DFT results

Compound; System; Method; Remark; Result
gaseous WCpH; name: (cyclopentadienyl)hydridotungsten; B2GP-PLYP-D3(BJ)//ωB97X-D3(BJ); not checked against measurements; "VIE 6.53 eV; adiabatic ionization energy 6.35 eV; EA_ad 0.91 eV; vertical electron detachment energy of the anion 0.89 eV"
Lu-Ta co-doped m-Hf₀.₅Zr₀.₅O₂ (P21/c), 6.25 cat% Lu and 6.25 cat% Ta; fully relaxed, single Hf₁₄Zr₁₄Lu₂Ta₂O₆₄ SQS; HSE06 hybrid DFT; not checked against measurements; average ion-clamped dielectric constant ε∞ 4.40
Ta(HCl)(NH₂)Cl* dissociation into Ta(NH₂)Cl* + HCl* on the nitrogen-terminated (101̄1) surface of ε-TaN; -; harmonic transition-state theory on optB88-vdW//rev-vdW-DF2; "the same calculation in rev-vdW-DF2 missed its lab check on barriers; a reactant or product has no intact minimum; further bonds break past the saddle"; "log10 of the forward rate coefficient in s⁻¹ at 200 °C 7.1; log10 of the forward rate coefficient in s⁻¹ at 300 °C 8.0; log10 of the forward rate coefficient in s⁻¹ at 400 °C 8.7"
decomposition of chemisorbed or physisorbed AlI₃ to surface-bound AlI₂ and I on Al/Co-terminated CoAl(110); -; harmonic transition-state theory on r2SCAN+rVV10//rev-vdW-DF2; "the same calculation in rev-vdW-DF2 missed its lab check on barriers; it probably has a faster way to split; the slab's lower magnetic state isn't used"; log10 of the probability of reaction per surface impingement from the gas at 300 °C 0.0